[r²SCAN on r²SCAN+rVV10 geometries] polar o-phase (Pca21) HfO2 (100) film with 6 layers of metal ions and vacuum on both sides, polar axis c, 1×2 cell, bare, doped with 1 Nb for Hf and 1 N for O per 51 Å² cell, dopants in the outermost cation layer (remark: not checked against measurements; the doped film is only metastable): Nb substitution energy, monoclinic NbON consumed and monoclinic HfO2 produced = -0.359 eV per Nb, change in E_vac(dopant side) − E_vac(far side) due to doping = -0.28 eV